Computed values

Formula  Symmetry  Method  Result
NaAg2PS4  I222  r²SCAN+rVV10  magnetic moment per atom 0.00 μB per atom
Sc3Ni3AlSi2  P-62m  DFT-r2SCAN  ΔHf -0.76 eV atom⁻¹
Ni3TeO6-type Mn2ScSbO6  -  r²SCAN+rVV10  density 5.40 g/cm3; ΔE vs. competing phases 50 meV per atom; cohesive energy Ec 5.47 eV atom⁻¹
Ca4Mn2As2Te3  P-3m1  DFT-r2SCAN  density 4.43 g/cm3; ΔE vs. competing phases 20 meV per atom; cohesive energy Ec 3.93 eV atom⁻¹